First-principles data

compound	space group	case	method	remark	result
nickel monosilicide (NiSi)	Pnma	free-standing 0.51 nm thick (100) film, 8 atomic planes, Si termination top and bottom, bulk-truncated d_12(Si–Ni) = 0.87 Å, 300 K, I ∥ [010]	PBEsol on rescaled r2SCAN geometries	not checked against measurements	ballistic conductance per width (Fermi level shifted by -0.2 eV) 7.30 G₀/nm; ballistic conductance per width (Fermi level shifted by -0.1 eV) 6.97 G₀/nm; ballistic conductance per width (Fermi level shifted by +0.1 eV) 5.62 G₀/nm; ballistic conductance per width (Fermi level shifted by +0.2 eV) 6.54 G₀/nm
RhAl	Pm-3m	free-standing 0.84 nm thick (110) film, 4 atomic layers, 300 K, current along [1-10]	RPBE on rescaled r2SCAN geometries	not checked against measurements	ballistic conductance per width (Fermi level shifted by -0.2 eV) 4.92 G₀/nm; ballistic conductance per width (Fermi level shifted by -0.1 eV) 4.79 G₀/nm; ballistic conductance per width (Fermi level shifted by +0.1 eV) 5.08 G₀/nm; ballistic conductance per width (Fermi level shifted by +0.2 eV) 6.03 G₀/nm
Os	P63/mmc	free-standing 0.86 nm thick (0001) film, 4 atomic layers, 300 K, current along [1-100]	PBEsol + non-self-consistent spin-orbit coupling on rescaled r2SCAN geometries	not checked against measurements	ballistic conductance per width 15.9 G₀/nm; ballistic conductance per cross-sectional area 1.43 ×10¹⁵ S/m²; ratio to the bulk's ballistic conductance per area 1.31; ratio to the bulk's conductivity (at the same constant relaxation time) 1.06
niobium disilicide (NbSi2)	P6222	free-standing 0.44 nm thick (0001) film, thickness 2 ML, temperature 300 K, current direction [10-10]	PBEsol + non-self-consistent spin-orbit coupling on rescaled r2SCAN geometries	not checked against measurements	ballistic conductance per width 4.34 G₀/nm; ballistic conductance per cross-sectional area 0.768 ×10¹⁵ S/m²; ratio to the bulk's ballistic conductance per area 2.20; ratio to the bulk's conductivity (at the same constant relaxation time) 2.88
Ru	P63/mmc	free-standing 2.99 nm thick (0001) film, 14 atomic layers, 300 K, current along [11-20]	PBEsol on rescaled r2SCAN geometries	not checked against measurements	ballistic conductance per width (Fermi level shifted by -0.2 eV) 56.5 G₀/nm; ballistic conductance per width (Fermi level shifted by -0.1 eV) 56.3 G₀/nm; ballistic conductance per width (Fermi level shifted by +0.1 eV) 59.2 G₀/nm; ballistic conductance per width (Fermi level shifted by +0.2 eV) 59.5 G₀/nm
tungsten monocarbide (WC)	P-6m2	free-standing 1.17 nm thick (11-20) film, thickness 8 ML, temperature 300 K, current direction [1-100]	PBEsol + non-self-consistent spin-orbit coupling on rescaled r2SCAN geometries	not checked against measurements; functionals differ widely on its moments	ballistic conductance per width (Fermi level shifted by -0.2 eV) 4.07 G₀/nm; ballistic conductance per width (Fermi level shifted by -0.1 eV) 3.99 G₀/nm; ballistic conductance per width (Fermi level shifted by +0.1 eV) 5.31 G₀/nm; ballistic conductance per width (Fermi level shifted by +0.2 eV) 5.99 G₀/nm
nickel disilicide (NiSi2)	Fm-3m	free-standing 1.24 nm thick (111) film, conduction along [1-21] at 300 K, slab of 12 atomic layers cleaved to leave Si 0.78 Å above the underlying Ni plane on each face, ordered array of 8 H adatoms per nm² on the upper face	r2SCAN meta-GGA	not checked against measurements	ballistic conductance per width 7.21 G₀/nm; ballistic conductance per cross-sectional area 0.449 ×10¹⁵ S/m²; ratio to the bulk's ballistic conductance per area 0.786; ratio to the bulk's conductivity (at the same constant relaxation time) 0.846; ratio to the clean film's ballistic conductance (along the same crystal direction) 0.917
cobalt monosilicide (CoSi)	P213	free-standing 1.31 nm thick (100) film, 24 atomic layers, both surfaces Co/Si-terminated and cut 0.87 Å above the next Co/Si plane, T = 300 K, transport along the higher-conductivity in-plane <100> direction	PBEsol + non-self-consistent spin-orbit coupling on rescaled r2SCAN geometries	not checked against measurements; functionals differ widely on its moments	ballistic conductance per width 4.76 G₀/nm; ballistic conductance per cross-sectional area 0.280 ×10¹⁵ S/m²; ratio to the bulk's ballistic conductance per area 3.77; ratio to the bulk's conductivity (at the same constant relaxation time) 3.16
molybdenum (Mo)	Im-3m	free-standing 0.89 nm thick (110) film, thickness 4 ML, temperature 300 K, current direction [1-1-1]	RPBE on rescaled r2SCAN geometries	not checked against measurements	ballistic conductance per width (Fermi level shifted by -0.2 eV) 17.4 G₀/nm; ballistic conductance per width (Fermi level shifted by -0.1 eV) 18.1 G₀/nm; ballistic conductance per width (Fermi level shifted by +0.1 eV) 20.1 G₀/nm; ballistic conductance per width (Fermi level shifted by +0.2 eV) 21.0 G₀/nm
ruthenium monoaluminide (RuAl)	Pm-3m	free-standing 1.12 nm thick (111) film, conduction along [1-21] at 300 K, ordered array of 6.5 hydrogen adatoms per nm² on the upper face of 13 atomic layers ending in aluminum on both sides	PBEsol on rescaled r2SCAN geometries	not checked against measurements	ballistic conductance per width 11.4 G₀/nm; ballistic conductance per cross-sectional area 0.794 ×10¹⁵ S/m²; ratio to the bulk's ballistic conductance per area 0.578; ratio to the bulk's conductivity (at the same constant relaxation time) 0.307; ratio to the clean film's ballistic conductance (along the same crystal direction) 1.07
copper dialuminide (CuAl2)	I4/mcm	free-standing 0.57 nm thick (110) film, atomic layers: 5, termination: Al on both faces, as-cut spacing to next Al layer: 1.35 Å, adsorbate: ordered O on top face, coverage: 4.9 atoms/nm², temperature: 300 K, transport direction: [1-1-1]	RPBE on rescaled r2SCAN geometries	not checked against measurements	ballistic conductance per width 3.07 G₀/nm; ballistic conductance per cross-sectional area 0.413 ×10¹⁵ S/m²; ratio to the bulk's ballistic conductance per area 0.425; ratio to the bulk's conductivity (at the same constant relaxation time) 0.300; ratio to the clean film's ballistic conductance (along the same crystal direction) 0.394
Nb	Im-3m	free-standing 1.41 nm thick (110) film, 6 atomic layers, 300 K, current along [001]	PBEsol on rescaled r2SCAN geometries	not checked against measurements	ballistic conductance per width (Fermi level shifted by -0.2 eV) 34.1 G₀/nm; ballistic conductance per width (Fermi level shifted by -0.1 eV) 32.5 G₀/nm; ballistic conductance per width (Fermi level shifted by +0.1 eV) 28.7 G₀/nm; ballistic conductance per width (Fermi level shifted by +0.2 eV) 26.3 G₀/nm
Al3Sc	Pm-3m	free-standing 0.61 nm thick (100) film, 3 atomic layers, both faces Al-terminated, with 6 H atoms/nm² adsorbed in an ordered layer on the top face, 300 K, current along [011]	PBEsol on rescaled r2SCAN geometries	not checked against measurements	ballistic conductance per width (Fermi level shifted by -0.2 eV) 5.53 G₀/nm; ballistic conductance per width (Fermi level shifted by -0.1 eV) 5.46 G₀/nm; ballistic conductance per width (Fermi level shifted by +0.1 eV) 5.33 G₀/nm; ballistic conductance per width (Fermi level shifted by +0.2 eV) 4.81 G₀/nm
copper (Cu)	Fm-3m	free-standing 0.76 nm thick (110) film, 6 atomic planes, ordered array of 5.5 O adatoms per nm² on the upper surface, at 300 K, current flow in the [001] direction	PBEsol on rescaled r2SCAN geometries	not checked against measurements	ballistic conductance per width (Fermi level shifted by -0.2 eV) 5.04 G₀/nm; ballistic conductance per width (Fermi level shifted by -0.1 eV) 5.85 G₀/nm; ballistic conductance per width (Fermi level shifted by +0.1 eV) 5.81 G₀/nm; ballistic conductance per width (Fermi level shifted by +0.2 eV) 5.59 G₀/nm
NbP	I41md	free-standing 0.66 nm thick (112) film, 6 atomic layers, unlike faces with the top one Nb-terminated, 300 K, current along [11-1]	r2SCAN meta-GGA	not checked against measurements; magnetic here, unlike the bulk, perhaps spuriously; functionals differ widely on its moments	ballistic conductance per width (Fermi level shifted by -0.2 eV) 1.43 G₀/nm; ballistic conductance per width (Fermi level shifted by -0.1 eV) 1.81 G₀/nm; ballistic conductance per width (Fermi level shifted by +0.1 eV) 1.10 G₀/nm; ballistic conductance per width (Fermi level shifted by +0.2 eV) 2.37 G₀/nm
aluminium (Al)	Fm-3m	free-standing 0.23 nm thick (111) film, thickness 1 ML, temperature 300 K, current direction [10-1]	PBEsol on rescaled r2SCAN geometries	not checked against measurements	ballistic conductance per width 6.44 G₀/nm; ballistic conductance per cross-sectional area 2.15 ×10¹⁵ S/m²; ratio to the bulk's ballistic conductance per area 1.48; ratio to the bulk's conductivity (at the same constant relaxation time) 1.33
titanium disilicide (TiSi2)	Fddd	free-standing 1.7 nm thick (001) film, a < b < c setting, 8 atomic layers thick, ordered H adlayer on the top surface at 5.1 atoms/nm², T = 300 K, transport along [1-10]	r2SCAN meta-GGA	not checked against measurements	ballistic conductance per width 9.44 G₀/nm; ballistic conductance per cross-sectional area 0.429 ×10¹⁵ S/m²; ratio to the bulk's ballistic conductance per area 0.690; ratio to the bulk's conductivity (at the same constant relaxation time) 0.434; ratio to the clean film's ballistic conductance (along the same crystal direction) 0.922
Ir	Fm-3m	free-standing 0.41 nm thick (110) film, 3 atomic layers, 300 K, current along [001]	r2SCAN meta-GGA	not checked against measurements	ballistic conductance per width (Fermi level shifted by -0.2 eV) 5.74 G₀/nm; ballistic conductance per width (Fermi level shifted by -0.1 eV) 5.35 G₀/nm; ballistic conductance per width (Fermi level shifted by +0.1 eV) 10.7 G₀/nm; ballistic conductance per width (Fermi level shifted by +0.2 eV) 10.2 G₀/nm
PtAl	P213	free-standing 0.49 nm thick (100) film, 4 atomic layers, both faces Al/Pt-terminated and cut 0.92 Å above the next Al/Pt layer, 300 K, current along the less conductive in-plane <100> axis	r2SCAN meta-GGA	not checked against measurements	ballistic conductance per width 3.99 G₀/nm; ballistic conductance per cross-sectional area 0.633 ×10¹⁵ S/m²; ratio to the bulk's ballistic conductance per area 3.13; ratio to the bulk's conductivity (at the same constant relaxation time) 4.02
Ag	Fm-3m	free-standing 2.37 nm thick (111) film, 10 atomic layers, 300 K, current along [10-1]	PBEsol + non-self-consistent spin-orbit coupling on rescaled r2SCAN geometries	not checked against measurements	ballistic conductance per width 27.7 G₀/nm; ballistic conductance per cross-sectional area 0.917 ×10¹⁵ S/m²; ratio to the bulk's ballistic conductance per area 0.992; ratio to the bulk's conductivity (at the same constant relaxation time) 0.944
TiAl	P4/mmm	free-standing 0.69 nm thick (111) film, indices of the four-atom cell, 3 atomic layers, 300 K, current along [11-2]	RPBE on rescaled r2SCAN geometries	not checked against measurements; functionals differ widely on its moments	ballistic conductance per width 4.92 G₀/nm; ballistic conductance per cross-sectional area 0.544 ×10¹⁵ S/m²; ratio to the bulk's ballistic conductance per area 0.681; ratio to the bulk's conductivity (at the same constant relaxation time) 0.482; share of the ballistic conductance in the majority spin channel 56 %
metallic rhodium (Rh)	Fm-3m	free-standing 2.2 nm thick (111) film, thickness 10 ML, temperature 300 K, current direction [10-1]	PBEsol on rescaled r2SCAN geometries	not checked against measurements; functionals differ widely on its moments	ballistic conductance per width (Fermi level shifted by -0.2 eV) 55.0 G₀/nm; ballistic conductance per width (Fermi level shifted by -0.1 eV) 54.5 G₀/nm; ballistic conductance per width (Fermi level shifted by +0.1 eV) 51.6 G₀/nm; ballistic conductance per width (Fermi level shifted by +0.2 eV) 51.8 G₀/nm
MoP	P-6m2	free-standing 0.84 nm thick (10-10) film, 6 atomic layers, unlike faces with the top one P-terminated, with 9.7 H atoms/nm² adsorbed in an ordered layer on the top face, 300 K, current along [1-210]	PBEsol + non-self-consistent spin-orbit coupling on rescaled r2SCAN geometries	not checked against measurements	ballistic conductance per width (Fermi level shifted by -0.2 eV) 6.09 G₀/nm; ballistic conductance per width (Fermi level shifted by -0.1 eV) 6.23 G₀/nm; ballistic conductance per width (Fermi level shifted by +0.1 eV) 7.91 G₀/nm; ballistic conductance per width (Fermi level shifted by +0.2 eV) 7.05 G₀/nm
zirconium mononitride (ZrN)	Fm-3m	free-standing 1.19 nm thick (111) film, 9-atomic-layer slab, Zr termination on both surfaces, 300 K, current ∥ [10-1]	PBEsol on rescaled r2SCAN geometries	not checked against measurements	ballistic conductance per width 10.1 G₀/nm; ballistic conductance per cross-sectional area 0.664 ×10¹⁵ S/m²; ratio to the bulk's ballistic conductance per area 0.580; ratio to the bulk's conductivity (at the same constant relaxation time) 0.207; share of the ballistic conductance in the majority spin channel 46 %